Calculated properties

Q: What does r2SCAN, with independent particles give for Sc5MgZn6 in Immm?
A: The thin-film extinction coefficient (k) at λ = 193 nm is 2.25, the film refractive index at 193 nm is 1.02 and the thickness for OD 3 at 193 nm is 50 nm.